First-principles data

At the HSE06 on r2SCAN geometries level, a Zn atom (bonded to 4 O; 2.30 Å from the defect) at an O vacancy with one H 3.3 Å away (charge -1; as H on metal; the missing O was bonded to 2 In and 2 Zn; the metals nearest to the vacant site are In at 1.6 Å, Zn at 1.8 Å, Zn at 2.0 Å, Zn at 2.3 Å and Zn at 3.6 Å) in amorphous In-Ga-Zn oxide (In:Ga:Zn = 5:1:6) (remark: such values missed their lab check; a learned potential made the glass; it may ionize in a larger cell; metals trap two of the electrons, and in HSE06 such forms are almost never as stable as charge +1; the sign means little, as η is near 1) shows a quadrupole coupling C_Q of ⁶⁷Zn of -27.0 MHz. According to r2SCAN molecular dynamics, the recoil ejection of H from the surface of monoclinic HfO2(001), aminated, with areal densities of 3.8 nm⁻² bridging NH2 and 3.8 nm⁻² bridging OH (H recoil perpendicular to and away from the surface, site 1.39 Å below the outermost atom, 1 H–O surface bond, cell area 1.06 nm², 0 K) (remark: not checked against measurements; from the kinematics of one elastic head-on hit from behind, so not a sputtering threshold) has a minimum He ion energy to give the threshold recoil of 9.09 eV, a minimum Ne ion energy to give the threshold recoil of 32.3 eV, a minimum Ar ion energy to give the threshold recoil of 60.9 eV, a minimum Kr ion energy to give the threshold recoil of 124 eV, a minimum Xe ion energy to give the threshold recoil of 193 eV and a minimum electron energy to give the threshold recoil of 2.68 keV. At the r2SCAN+rVV10 level, the etch step (*N)2(*NH)SiF + HF(g) → (*N)(*NH)SiF2 + *NH (HF breaking the Si-N back bond (to *N)) on Si3N4 (amorphous, surface NH2: 4.3 nm⁻², surface NH: 4.3 nm⁻²) (Si center, neighbors before reaction F (1.61 Å), N (1.70 Å), N (1.78 Å) and N (1.82 Å), scission of the 1.78 Å bond, 1.16 nm² cell) (remark: its edge-sharing tetrahedra may be unusually reactive; one patch of a glass that a learned potential made; one site of one small amorphous model; the surface is metastable, as it has a lower form) shows a length of the new Si-F bond in the product of 1.66 Å and a length of the new N-H bond in the product of 1.02 Å. According to DD-PBE0 on HSE06 geometries, the S–Se complex (S_Si–Se_Si) in elemental silicon (charge +1, spin 1/2, about C3v symmetry, nucleus: Si with 4 Si at 2.35 to 2.37 Å, 5.9 Å from the atom with the most spin, mean of 6 alike) (remark: probably depends on the cell's size; sensitive to the k-mesh; the isotropic part lacks core polarization) has an isotropic ²⁹Si hyperfine coupling a of -11.0 MHz and an axial ²⁹Si hyperfine coupling b (A∥ = a + 2b) of -0.38 MHz. At the transition-state theory on PBEsol level, an isolated Al atom adsorbed at the B-type ledge of Pt(111) (triangular microfacet geometry) (remark: the same calculation in r2SCAN+rVV10 missed its lab check on barriers) shows a rate per path of hopping along the step's foot (25 °C) of 9.2e+07 s⁻¹, a rate per path of hopping along the step's foot (100 °C) of 7.5e+08 s⁻¹, a rate per path of hopping along the step's foot (250 °C) of 8.2e+09 s⁻¹ and a rate per path of hopping along the step's foot (400 °C) of 3.1e+10 s⁻¹. According to r2SCAN-D4//ωB97X-D3(BJ), the gas-phase ion-pair formation e⁻ + Ti(NHMe)(NMe2)3 → Ti(NHMe)(NMe2)2⁺ + NMe2⁻ + e⁻ (remark: not checked against measurements) has a thermochemical threshold energy at 0 K of 8.39 eV. According to HSE06 on r2SCAN geometries, an In atom (neighbours O at 2.08, 2.12, 2.12, 2.14, 2.21 and 2.54 Å; nearest metal Zn at 3.20 Å; 4.69 Å from the defect) at an O vacancy holding one H (charge 0; as H on metal; the missing O was bonded to 2 In and 1 Zn; nearest metals In at 2.1 Å, In at 2.2 Å, Zn at 2.8 Å, In at 3.5 Å and Zn at 3.7 Å) in a-InZnO (In:Zn = 2:1) (remark: not checked against measurements; a learned potential made the glass; it may ionize in a larger cell; this method's Ga and In couplings were 30 to 70% too small in two measured radicals; the isotropic part lacks core polarization; this form is never the stable one in HSE06) has an isotropic ¹¹⁵In hyperfine coupling of 63.2 MHz, a principal ¹¹⁵In hyperfine value (smallest in size) of 61.5 MHz, a principal ¹¹⁵In hyperfine value (middle in size) of 61.7 MHz and a principal ¹¹⁵In hyperfine value (largest in size) of 66.2 MHz. At the rev-vdW-DF2 level, an adlayer of CH3 on Rh(100) (1.16 nm² cell) (remark: a forced packing, past saturation) shows a mean adsorption energy per adsorbate (negative if bound) (11.2 per nm²) of -1.64 eV. According to r2SCAN+rVV10, a cell of 16 TiO2 units in the α-PbO2 structure with 1 Ti exchanged for La and 1 O for Cl (lowest-energy configuration found, zero stress, space group P1) (remark: not checked against measurements; the α-PbO2-type cell is partly reconstructed; the α-PbO2-type cell's phonons weren't tested) has a mean bond length of Ti of 1.926 Å, an effective coordination number of Ti of 5.1, a mean bond length of La of 2.416 Å and an effective coordination number of La of 6.8. At the r2SCAN+rVV10 level, a shorted FeCAP made of (001)-oriented Pca21 Hf0.5Zr0.5O2 and W(110) electrodes (8 cation planes thick, ordered alloy, bcc W strained to fit the film, abrupt single-domain model, polarization counted from cubic fluorite, with Mo in place of all the outermost cations and 1 O added for each outermost cation at its top interface, polarized toward the top interface, at the interface that the polarization points away from) (remark: not checked against measurements) shows an areal density of contacts from the film's O to the electrode's W of 18.9 per nm², a shortest length of contacts from the film's O to the electrode's W of 2.06 Å, a mean length of contacts from the film's O to the electrode's W of 2.18 Å, an areal density of contacts from the film's Zr to the electrode's W of 13.9 per nm², a shortest length of contacts from the film's Zr to the electrode's W of 2.94 Å and a mean length of contacts from the film's Zr to the electrode's W of 3.43 Å. At the r2SCAN on r2SCAN+rVV10 geometries level, the reaction Si-O + HBr → Si-Br + H-O of one molecule with one Si-O bond in fluorosilicate glass (SiOF) with 7% F (modelled as Si36F8O68) (lowest found in a search over such bonds) (remark: the same calculation in r2SCAN+rVV10 missed its lab check on reaction energies; the glass is a bond-switching model) shows a reaction energy (from the free gas and the empty glass, negative if favourable) of 0.09 eV. At the PBEsol level, monoclinic (P21/c) ZrO2 with Si on 3.12% of the cation sites and Sn on 3.12% of the cation sites (stress-free, one quasi-random Zr30SiSnO64 cell) shows a mean static permittivity (at fixed strain) of 20.0, a lowest principal static permittivity (at fixed strain) of 16.7, a middle principal static permittivity (at fixed strain) of 20.5 and a highest principal static permittivity (at fixed strain) of 22.7. According to ωB97M-V/SMD//B3LYP-D4 with 12 explicit outer waters, [InI2(H2O)4]⁺(aq) (singlet with an octahedral ligand arrangement) has a total intrinsic atomic orbital charge on the outer waters of 0.55 e. According to r2SCAN+rVV10, a Si dangling bond (backed by three Si, a model of the Pb1 centre) near the interface of SiO2 on (001) silicon (0.6 Å into the Si from interface 2, total charge 0, reaction: Si-H + H2S → Si-SH + H2) (remark: one path at one site in one model; not checked against measurements) has a reverse barrier of 1.86 eV. At the r2SCAN+rVV10//rev-vdW-DF2 level, the elementary step CH3CC* → CH2CC* + H* on the Al/Cu-terminated θ-CuAl2(101) surface (remark: not checked against measurements) shows a reaction energy (each species adsorbed separately) of 0.13 eV. At the HSE06 on r2SCAN geometries level, a Zn atom (bonded to 4 O; 3.62 Å from the defect) at interstitial H (charge -1; as a hydroxyl; nearest metals Zn at 2.5 Å, Zn at 2.5 Å, Zn at 2.6 Å, Zn at 2.7 Å and In at 2.9 Å) in amorphous In-Zn oxide (In:Zn = 1:5) (remark: such values missed their lab check; a learned potential made the glass; it may ionize in a larger cell; metals trap two of the electrons, and in HSE06 such forms are almost never as stable as charge +1; includes a lasting rearrangement of the glass) shows a quadrupole coupling C_Q of ⁶⁷Zn of 24.5 MHz. According to rev-vdW-DF2, the reaction Ru(C6H6)(tmm)* + O* → Ru(CH2C(CH)CH2)(C6H6)* + OH* on Ru(0001) precovered with 10.1 O per nm² (1.59 nm² cell, tmm: trimethylenemethane) (remark: this method missed its lab check on clean surfaces' barriers) has an activation barrier from the separately adsorbed reactants of 1.05 eV. At the transition-state theory on ωB97M-V//r2SCAN+rVV10 with a CCSD(T) cluster correction level, the reaction Ge-H* + GaMe3 → Ge-GaMe2* + CH4 (ligand exchange on a hydrogen-ended surface) on Ge(100)-(2×1), with one H on each dimer atom (1.28 nm² cell) (remark: not checked against measurements) shows a log10 of the rate of crossing the barrier in s⁻¹ (from the gas at 1 Torr, per free site, 100 °C) of -8.3, a log10 of the rate of crossing the barrier in s⁻¹ (from the gas at 1 Torr, per free site, 200 °C) of -6.5, a log10 of the rate of crossing the barrier in s⁻¹ (from the gas at 1 Torr, per free site, 300 °C) of -5.3, a log10 of the rate of crossing the barrier in s⁻¹ (from the gas at 1 Torr, per free site, 400 °C) of -4.4, a log10 of the rate constant of crossing the barrier in s⁻¹ (from the adsorbed state, 100 °C) of -2.8 and a log10 of the rate constant of crossing the barrier in s⁻¹ (from the adsorbed state, 200 °C) of 0.5. According to r2SCAN-D4/SMD//B3LYP-D4, the aqueous oxidation of the Ge-Ge bond of GeH3-GeH3 (a cluster model of germanium) by H2O2 (etchant conc. 1 M, single-step oxidation, 3 added explicit H₂O) (remark: this method missed its lab check; the change with temperature is unreliable; another saddle is lower in this method; ωB97M-V's barriers for Ge and SiGe are far above those from measured etch rates) has a log10 of the Eyring rate per bond in s⁻¹ (80 °C, 1 mol/L of etchant) of -8.6. At the ωB97M-V/SMD//B3LYP-D4 with no outer waters level, solution-phase [Ru(NH3)2(H2O)4]⁴⁺ in H2O (oct., spin mult. 3) shows a Wiberg bond order from Ru to ammonia of 0.55, a lowest Wiberg bond order from Ru to water of 0.41 and a highest Wiberg bond order from Ru to water of 0.51. According to DD-PBE0, H_i in a-In-Al-Zn-O (In:Al:Zn = 3:1:2) (structure 6, 154 atoms per cell) (remark: a learned potential made the glass; not checked against measurements) has a transition level below conduction band (+1/-1, between each charge's most stable site, counting only the hydride at -1) of -0.44 eV and a transition level below conduction band (+1/-1, between each charge's most stable site) of -0.09 eV. According to r2SCAN, a Ga atom (bonded to 4 O; 3.83 Å from the defect) at an O vacancy (charge 0; the missing O was bonded to 2 Ga and 1 Zn; nearest metals Ga at 1.2 Å, Ga at 1.6 Å, Zn at 2.5 Å, Ga at 3.1 Å and Ga at 3.3 Å) in a-GaZnO (Ga:Zn = 5:1) (remark: not checked against measurements; a learned potential made the glass; with the core hole its sign may differ) has an initial-state Ga 1s binding-energy shift (relative to its element's mean in the defect-free film) of -0.38 eV and an initial-state Ga 1s binding-energy shift (relative to the same atom without the defect) of -0.11 eV. According to HSE06, the Ge–Ge complex (Ge_Al–Ge_Al) in aluminium nitride (lowest-energy configuration for each charge state) (remark: the pair may not be bound; not checked against measurements) has a change in formation energy at a hydrostatic volume change of -1.5% (charge +2, Fermi level at the valence band top) of 36 meV, a change in formation energy at a hydrostatic volume change of +1.5% (charge +2, Fermi level at the valence band top) of -33 meV, a change in formation energy at -2% biaxial strain in the (001) plane (charge +2, Fermi level at the valence band top) of -316 meV, a change in formation energy at +2% biaxial strain in the (001) plane (charge +2, Fermi level at the valence band top) of 347 meV, a change in formation energy at -1% strain under uniaxial stress along [100] in the most favourable orientation (charge +2, Fermi level at the valence band top) of -67 meV and a change in formation energy at +1% strain under uniaxial stress along [100] in the most favourable orientation (charge +2, Fermi level at the valence band top) of 64 meV. According to HSE06-D3(BJ)//r2SCAN+rVV10, a neutral Sn atom on Al's site in clean AlN(10-10) surface (A = 1.23 nm² per surface cell) (remark: r2SCAN+rVV10 missed its lab check; the reference's carrier lies at the surface, so it depends on that one's depth) has a segregation energy from the sixth atomic layer to the top atomic layer (negative if favourable) of -2.76 eV, a segregation energy from the sixth atomic layer to the second atomic layer (negative if favourable) of -1.05 eV, a segregation energy from the sixth atomic layer to the third atomic layer (negative if favourable) of -0.40 eV and a segregation energy from the sixth atomic layer to the fourth atomic layer (negative if favourable) of -0.43 eV. At the r2SCAN+rVV10//rev-vdW-DF2 level, NbF5 on the Si-terminated (10-12) surface of NbSi2 precovered with 13.7 F/nm² (in-plane cell area 1.53 nm²) (remark: the same calculation in rev-vdW-DF2 missed its lab check on clean surfaces; the surface itself rearranges; an adsorbed state may be short-lived; it may split as it lands; may include a further rebuilding of the surface) shows an adsorption energy (negative if bound) of -0.60 eV. According to rev-vdW-DF2, the band of the C-H stretch of CH3 bonded to N (one mode per cell) at the reacting site after the step O-H* + Hf(NMe2)4 → O-Hf(NMe2)3* + HNMe2 on 4H-SiC(0001), with one OH on each top Si atom (1.0 nm² cell) (remark: not checked against measurements; an idealized termination; the product may have lower forms) has an infrared intensity (per cell, field normal to the surface) of 0.7 km/mol. According to r2SCAN, an O atom (bonded to 1 In, 1 Ga and 2 Zn; 2.32 Å from the defect) at an O vacancy holding one H (charge -1; as H on metal; the missing O was bonded to 2 Ga and 2 Zn; nearest metals Zn at 1.3 Å, Ga at 1.9 Å, Ga at 2.4 Å, Zn at 2.5 Å and Zn at 2.9 Å) in a-In–Ga–Zn–O with cation ratio In:Ga:Zn = 1:1:4 (remark: not checked against measurements; a learned potential made the glass; metals trap two of the electrons, and in HSE06 such forms are almost never as stable as charge +1; without the cell's charged background, about 0.2 eV higher per unit of positive charge; with the core hole its sign may differ) has an initial-state O 1s binding-energy shift (relative to its element's mean in the defect-free film) of 0.02 eV and an initial-state O 1s binding-energy shift (relative to the same atom without the defect) of 0.09 eV. According to PBEsol ΔSCF on HSE06 geometries, a Ge atom (bonded to 2 Si at 2.42 to 2.47 Å and 1 Ge at 2.45 Å; 2.1 Å from the defect's centre; 6.4 Å into the Si0.5Ge0.5 from the interface) at a Ge vacancy (charge -1; spin moment 1 μB; 7.8 Å into the Si0.5Ge0.5 from the interface) in a stack of coherent Si0.5Ge0.5/Si(001) heterostructure with Si0.5Ge0.5 strained to the substrate (remark: atoms' shifts narrowly missed their lab check; one small model of the interface; the mean of any spin-split line) has a core-level Ge 2p binding-energy shift (relative to the same atom without the defect) of -0.73 eV. At the PW6B95-D3(BJ)//ωB97X-D3(BJ) level, the vapour-phase ligand metathesis SiF4 + Si(CH3)3(N(CH3)2) → SiF3N(CH3)2 + SiF(CH3)3 (remark: not checked against measurements) shows a reaction enthalpy at 298 K of -35.5 kJ/mol. According to HSE06, the Y–Zn complex (Y_Al–Zn_Al) in alpha-aluminum(III) oxide (charge +2, spin 3/2, about C1 symmetry, nucleus: Y with 8 O at 2.07 to 3.02 Å, part of the defect, 3.04 Å from the atom with the most spin) (remark: the ground state is unsure) has a net spin on the atom (in its Voronoi cell) of 0.012 electrons, a net s spin on the atom (in its PAW sphere) of 0.002 electrons, a net p spin on the atom (in its PAW sphere) of 0.019 electrons, a net d spin on the atom (in its PAW sphere) of 0.013 electrons and a net f spin on the atom (in its PAW sphere) of 0.004 electrons. According to G0W0@ωB97X-D3(BJ)//ωB97X-D3(BJ), gaseous AsH2(SMe) (name: (methanethiolato)arsine) has a binding energy of occupied level 7 (counted from the highest, with levels of like energy grouped) of 19.0 eV. At the HISS level, H_i near the interfaces of ZrO2 with a SiO2 interlayer on Si(001) (interface 2, first SiO2/ZrO2 contact, site 2.4 Å inside a-ZrO2, coordinated by 1 O at q = +1, by 2 Zr at q = -1) (remark: one site in one model; the H stays a proton, with its electrons on the stack's own atoms; not converged with the cell's size; the same calculation in HSE06 missed its lab check) shows an effective correlation energy U (charge 0) of -1.12 eV.